DFT results

DFT-r2SCAN run on non-crystalline In–Ga–Zn oxide with [In]:[Ga]:[Zn] = 1:1:4, Zn atom (bonded to 4 O; 3.81 Å from the defect) at interstitial H (charge -1; as H on metal; nearest metals Ga at 1.6 Å, In at 2.2 Å, Zn at 2.5 Å, In at 3.4 Å and Ga at 3.5 Å) (remark: such values missed their lab check; a learned potential made the glass; usually not the lowest form at this charge; includes a lasting rearrangement of the glass) finished: quadrupole coupling C_Q of ⁶⁷Zn = 14.3 MHz, field-gradient asymmetry η = 0.58
DFT-r2SCAN run on a-InGaZnO₄ (low density, 5.53 g/cc), Zn atom (bonded to 5 O at 1.93 to 2.14 Å), quenched structure 6, no defects (remark: such values missed their lab check; a learned potential made the glass) finished: quadrupole coupling C_Q of ⁶⁷Zn = 17.2 MHz, field-gradient asymmetry η = 0.67
HSE06 on r²SCAN geometries run on amorphous GaZnO_x (Ga/Zn = 1/5), Zn atom (bonded to 4 O; 2.60 Å from the defect) at interstitial H (charge +1; as a hydroxyl; nearest metals Zn at 2.4 Å, Zn at 2.6 Å, Zn at 2.6 Å, Zn at 3.0 Å and Ga at 3.0 Å) (remark: such values missed their lab check; a learned potential made the glass) finished: quadrupole coupling C_Q of ⁶⁷Zn = -24.9 MHz
DFT-r2SCAN run on amorphous In-Zn oxide (In:Zn = 1:1), Zn atom (bonded to 4 O; 2.71 Å from the defect) at interstitial H (charge -1; as a hydroxyl; nearest metals Zn at 2.4 Å, Zn at 2.6 Å, Zn at 2.7 Å, Zn at 2.7 Å and Zn at 2.9 Å) (remark: such values missed their lab check; a learned potential made the glass; it may ionize in a larger cell; metals trap two of the electrons, and in HSE06 such forms are almost never as stable as charge +1; includes a lasting rearrangement of the glass) finished: quadrupole coupling C_Q of ⁶⁷Zn = 23.9 MHz, field-gradient asymmetry η = 0.60
HSE06 on r²SCAN geometries run on amorphous InZnO_x (In/Zn = 1/3), Zn atom (bonded to 4 O; 2.92 Å from the defect) at interstitial H (charge +1; as a hydroxyl; nearest metals Zn at 2.5 Å, In at 2.6 Å, Zn at 2.6 Å, Zn at 2.6 Å and Zn at 2.6 Å) (remark: such values missed their lab check; a learned potential made the glass) finished: quadrupole coupling C_Q of ⁶⁷Zn = 18.3 MHz
HSE06 on r²SCAN geometries run on non-crystalline In–Ga–Zn oxide with [In]:[Ga]:[Zn] = 2:1:1, Zn atom (bonded to 4 O at 1.89 to 2.04 Å) (the lower in coupling of 2 such), quenched structure 7, no defects (remark: such values missed their lab check; a learned potential made the glass) finished: quadrupole coupling C_Q of ⁶⁷Zn = -25.1 MHz
DFT-r2SCAN run on non-crystalline In–Ga–Zn oxide with [In]:[Ga]:[Zn] = 1:3:6, Zn atom (with a share of the trapped electrons; neighbours O at 2.00, 2.07 and 2.21 Å; nearest metal Zn at 2.58 Å; 1.59 Å from the defect) at an O vacancy (charge 0; the missing O was bonded to 1 Ga and 3 Zn; nearest metals Zn at 1.4 Å, Zn at 1.6 Å, Zn at 2.0 Å, Ga at 2.5 Å and Zn at 2.9 Å) (remark: such values missed their lab check; a learned potential made the glass) finished: quadrupole coupling C_Q of ⁶⁷Zn = 21.1 MHz, field-gradient asymmetry η = 0.44
DFT-r2SCAN run on amorphous InZnO_x (In/Zn = 1/2), Zn atom (bonded to 4 O; 3.88 Å from the defect) at an O vacancy (charge +2; the missing O was bonded to 3 In and 2 Zn; nearest metals Zn at 2.2 Å, In at 2.4 Å, In at 2.4 Å, Zn at 2.4 Å and In at 2.6 Å) (remark: such values missed their lab check; a learned potential made the glass) finished: quadrupole coupling C_Q of ⁶⁷Zn = 22.8 MHz, field-gradient asymmetry η = 0.44
LAK on r²SCAN geometries run on amorphous In-Ga-Zn oxide (In:Ga:Zn = 5:1:6), Zn atom (bonded to 4 O; 3.52 Å from the defect) at an O vacancy (charge +2; the missing O was bonded to 1 In, 1 Ga and 2 Zn; nearest metals In at 2.2 Å, Zn at 2.6 Å, Zn at 2.8 Å, Ga at 2.9 Å and Zn at 3.0 Å) (remark: such values missed their lab check; a learned potential made the glass; the structure isn't a minimum in HSE06) finished: quadrupole coupling C_Q of ⁶⁷Zn = 33.5 MHz
r²SCAN with semicore states run on amorphous Ga-Zn oxide (Ga:Zn = 1:2), Zn atom (bonded to 4 O at 1.96 to 2.03 Å), defect-free, quenched sample 2 (remark: such values missed their lab check; a learned potential made the glass) finished: quadrupole coupling C_Q of ⁶⁷Zn = -15.1 MHz
r²SCAN with semicore states run on non-crystalline In–Ga–Zn oxide with [In]:[Ga]:[Zn] = 2:1:3, Zn atom (bonded to 5 O at 1.94 to 2.25 Å), quenched structure 2, no defects (remark: such values missed their lab check; a learned potential made the glass) finished: quadrupole coupling C_Q of ⁶⁷Zn = -25.4 MHz
DFT-r2SCAN run on non-crystalline In–Ga–Zn oxide with [In]:[Ga]:[Zn] = 4:1:1, Zn atom (bonded to 4 O at 1.89 to 2.03 Å), quenched structure 2, no defects (remark: such values missed their lab check; a learned potential made the glass) finished: quadrupole coupling C_Q of ⁶⁷Zn = -20.5 MHz, field-gradient asymmetry η = 0.64
LAK on r²SCAN geometries run on amorphous InZnO_x (In/Zn = 1/5), Zn atom (bonded to 4 O; 3.38 Å from the defect) at an O vacancy holding one H (charge -1; as H on metal; the missing O was bonded to 4 Zn; nearest metals Zn at 1.8 Å, Zn at 1.9 Å, Zn at 2.4 Å, Zn at 2.6 Å and Zn at 3.2 Å) (remark: such values missed their lab check; a learned potential made the glass; it may ionize in a larger cell; metals trap two of the electrons, and in HSE06 such forms are almost never as stable as charge +1) finished: quadrupole coupling C_Q of ⁶⁷Zn = -17.4 MHz
r²SCAN with semicore states run on non-crystalline In–Ga–Zn oxide with [In]:[Ga]:[Zn] = 3:1:2, Zn atom (bonded to 4 O at 1.95 to 2.04 Å), quenched structure 1, no defects (remark: such values missed their lab check; a learned potential made the glass) finished: quadrupole coupling C_Q of ⁶⁷Zn = -16.0 MHz
HSE06 on r²SCAN geometries run on amorphous In-Ga-Zn oxide (In:Ga:Zn = 1:1:2), Zn atom (bonded to 4 O; 3.77 Å from the defect) at interstitial H (charge -1; as H on metal; nearest metals Zn at 1.7 Å, In at 1.9 Å, Zn at 3.2 Å, Ga at 3.3 Å and Ga at 3.3 Å) (remark: such values missed their lab check; a learned potential made the glass; usually not the lowest form at this charge) finished: quadrupole coupling C_Q of ⁶⁷Zn = -24.6 MHz
HSE06 on r²SCAN geometries run on amorphous In-Ga-Zn oxide (In:Ga:Zn = 5:1:3), Zn atom (bonded to 4 O; 2.96 Å from the defect) at interstitial H (charge +1; as a hydroxyl; nearest metals Zn at 2.4 Å, In at 2.7 Å, Ga at 2.8 Å, In at 2.8 Å and Zn at 3.0 Å) (remark: such values missed their lab check; a learned potential made the glass) finished: quadrupole coupling C_Q of ⁶⁷Zn = 17.6 MHz
LAK on r²SCAN geometries run on non-crystalline In–Ga–Zn oxide with [In]:[Ga]:[Zn] = 1:2:1, Zn atom (bonded to 4 O; 2.47 Å from the defect) at interstitial H (charge -1; as a hydroxyl; nearest metals Ga at 2.4 Å, Zn at 2.5 Å, Zn at 2.5 Å, In at 2.6 Å and Ga at 2.8 Å) (remark: such values missed their lab check; a learned potential made the glass; metals trap two of the electrons, and in HSE06 such forms are almost never as stable as charge +1) finished: quadrupole coupling C_Q of ⁶⁷Zn = -20.3 MHz
DFT-r2SCAN run on amorphous In-Ga-Zn oxide (In:Ga:Zn = 2:2:1), Zn atom (bonded to 4 O at 1.90 to 2.05 Å), defect-free, quenched sample 8 (remark: such values missed their lab check; a learned potential made the glass) finished: quadrupole coupling C_Q of ⁶⁷Zn = 24.7 MHz, field-gradient asymmetry η = 0.06